Computed values

- amorphous SiO₂ surface with 1.4 free OH/nm², etch step (*O)Si(OH)3 + H2O(g) → *OH + Si(OH)4(g) (H2O breaking the last Si-O back bond; once the site has reacted with 2 H2O), at the Si that starts bonded to O at 1.62, O at 1.63, O at 1.63 and O at 1.64 Å, whose 1.64 Å bond breaks, 1.45 nm² cell: transition-state theory on rev-vdW-DF2//r2SCAN+rVV10 (remark: r2SCAN+rVV10 missed its lab check on barriers; a higher saddle may lie on the way; one patch of a glass that a learned potential made; one site of one small amorphous model; the barrier may be largely the molecule's release from another site; the products lie above the transition state; the surface is metastable, as it has a lower form) log10 of the rate of crossing the barrier in s⁻¹ (from the gas at 1 Torr, per free site, 250 °C) -4.6, log10 of the rate of crossing the barrier in s⁻¹ (from the gas at 1 Torr, per free site, 600 °C) -2.1, log10 of the rate constant of crossing the barrier in s⁻¹ (from the adsorbed state, 25 °C) -15.5, log10 of the rate constant of crossing the barrier in s⁻¹ (from the adsorbed state, 250 °C) -3.1, log10 of the rate constant of crossing the barrier in s⁻¹ (from the adsorbed state, 600 °C) 3.5
- HfO₂ in the polar orthorhombic Pca2₁ phase with Y on 6.25% of the cation sublattice, layered by filling adjacent cation planes ⊥ b in turn, and charge-compensating vacancies on 1.56% of O sites, stress-free, Hf30Y2O63 cell: r2SCAN (remark: not checked against measurements) Hill bulk modulus 209 GPa, Hill shear modulus 108 GPa
- wurtzite gallium nitride, As–B defect pair (As_N–B_Ga), net spin 0 μB at charge +2 and 1 μB at charge +1: r2SCAN + one-dimensional multiphonon theory with HSE06 coupling (remark: one charge would lose its carrier to a band; such values missed their lab check badly, and real capture can be far faster) direct multiphonon capture cross-section at 300 K (hole capture at charge +1) 8.6e-22 cm²
- gaseous TiF4, name: titanium tetrafluoride: G0W0@ωB97X-D3(BJ)//ωB97X-D3(BJ) (remark: not checked against measurements) binding energy of occupied level 1 (counted from the highest, with levels of like energy grouped) 15.6 eV, binding energy of occupied level 2 (counted from the highest, with levels of like energy grouped) 16.1 eV, binding energy of occupied level 3 (counted from the highest, with levels of like energy grouped) 16.8 eV, binding energy of occupied level 4 (counted from the highest, with levels of like energy grouped) 17.1 eV, binding energy of occupied level 5 (counted from the highest, with levels of like energy grouped) 36.9 eV
- the reaction Cu(CH3C(O)CHC(CH2)O)* → Cu* + CH3C(O)CHC(CH2)O* on Al/Cu-terminated η2-CuAl(001) (axes b < c < a): rev-vdW-DF2 (remark: this method missed its lab check) activation barrier from the adsorbed reactant 0.64 eV
- non-crystalline HfO₂ layer over a non-crystalline InGaZn₄O₇ underlayer, O atom (bonded to 1 O at 1.44 Å, 1 In at 2.13 Å and 1 Hf at 2.34 Å; bonded to the added In; 1.3 Å into the amorphous HfO2 from the interface) at In on Hf's site (charge +1; 0.6 Å into the amorphous HfO2 from the interface) in a stack: PBEsol ΔSCF on HSE06 geometries (remark: atoms' shifts narrowly missed their lab check; one small model of the interface; includes a wider rearrangement of the stack) core-level O 1s binding-energy shift (relative to the mean line inside the amorphous HfO2 without the defect) 2.31 eV, initial-state part of the O 1s shift (relative to the mean line inside the amorphous HfO2 without the defect) 2.38 eV, final-state (screening) part of the O 1s shift (relative to the mean line inside the amorphous HfO2 without the defect) -0.07 eV
- CdTe (space group F-43m) doped with 4.5×10²⁰ cm⁻³ Sb occupying 3.12% of the Te sublattice, periodic array of neutral dopants, at the undoped r2SCAN+rVV10 lattice, no spin-orbit coupling: HSE06 on r2SCAN geometries (remark: this method missed its lab check; the mass is rough, as the band is strongly mixed) optical effective mass of the holes 0.596 m_e, unscreened plasma energy 1.02 eV
- Si-O bond breaking by F⁻(aq) in SiO₂ modeled as a Si(OSiH₃)F₂-OSiH₃ cluster, 4 further explicit waters, etchant at 1 mol/L, an alternative to the lowest path found, associative path: ωB97M-V/SMD//B3LYP-D4 (remark: this method missed its lab check) Gibbs energy barrier at 25 °C (largest rise from the reactants or any minimum reached first) 50.2 kJ/mol
- SiH3SiHSiH3 adsorbed on Si-terminated Mo3Si(110) precovered with 7.4 Br per nm², 1.35 nm² cell: rev-vdW-DF2 (remark: the layer rearranges into a higher form than its reference, and a lower one may exist) shortest bond from adsorbate Si to surface Mo 3.01 Å, shortest bond from adsorbate H to surface Mo 1.84 Å, shortest bond from adsorbate Si to surface Si 2.42 Å, longest Si-H bond length within the adsorbate 1.60 Å, longest Si-Si bond length within the adsorbate 2.36 Å
- ordered Hf₀.₅Zr₀.₅O₂ (No. 2), Pt interstitial defect, an ordered alloy: DD-RSH-CAM distance from the Pt atom to its nearest neighbour, O (charge +4) 1.97 Å, distance from the Pt atom to its nearest neighbour, O (charge +2) 1.99 Å, distance from the Pt atom to its nearest neighbour, O (charge 0) 1.98 Å, distance from the Pt atom to its nearest neighbour, O (charge -2) 2.17 Å
- polar orthorhombic (Pca21) ZrO₂ with Ca on 6.25% of the cation sites and Mo on 6.25% of the cation sites, stress-free, one quasi-random Zr28Ca2Mo2O64 cell, single domain, axis 1 the long one and 3 along the polarization as counted from fluorite: r2SCAN+rVV10 (remark: not checked against measurements; uncertain, as one strain is very soft) piezoelectric constant d33 -3.5 pm/V, piezoelectric constant d31 -6.0 pm/V, piezoelectric constant d32 -3.6 pm/V, piezoelectric constant d15 -4.1 pm/V, piezoelectric constant d24 10.6 pm/V
- Al_Si near the Si₃N₄/Al₀.₂₅Ga₀.₇₅N polar-face interfaces, 0.8 Å into the amorphous Si3N4 from interface 2, the N face, (000-1), of Al0.25Ga0.75N against Si3N4, at a site bonded to 4 N: TASK (remark: one site in one model; shallow levels aren't counted) stable charge with the Fermi level at the VBM of Al0.25Ga0.75N 0.00 e, stable charge with the Fermi level at the CBM of Al0.25Ga0.75N -1 e
- monoclinic zirconia, Si–Sr defect pair (Si_Zr–Sr_Zr), charge -2, C1 symmetry: PBEsol at r2SCAN's lattice (remark: the structure may be metastable in r2SCAN) mean distance from Si to 4 O neighbours (for the defect's Si) 1.655 Å
- tetragonal (P42/nmc) HfO2 with Ba on 6.25% of the cation sites and compensating vacancies on 3.12% of the O sites, clamped to the polar phase's (111) plane at +2% biaxial strain, in its own lowest orientation, one quasi-random Hf30Ba2O62 cell: r2SCAN (remark: not checked against measurements; the tetragonal cell is distorted, and is tetragonal only on average) theoretical band gap (counting any defect levels) 4.6 eV
- HfSiO4 (I41/amd), Al on Si's site next to Al on Si's site, charge 0, atom: O with 1 O at 1.49 Å, 1 Al at 1.85 Å and 1 Hf at 2.12 Å, 1.9 Å from the defect: r2SCAN ΔSCF (remark: such values missed their lab check; less sure, as charge may have moved towards the hole) core-level O 1s binding-energy shift (relative to the perfect crystal) 2.37 eV, final-state (screening) part of the O 1s shift (relative to the perfect crystal) -0.40 eV
- high-Σ asymmetric grain boundary in fcc Ir (Σ75, 52.2°, planes (3 4̄ 0)/(2 1̄1 10)) with interstitial C, site ranked 145 of 160 from the most stable by a learned potential, 0.9 solute atoms per nm²: RPBE (remark: not checked against measurements; it moved off that site as it relaxed) segregation energy from its most stable site in bulk Ir (negative if bound) -1.09 eV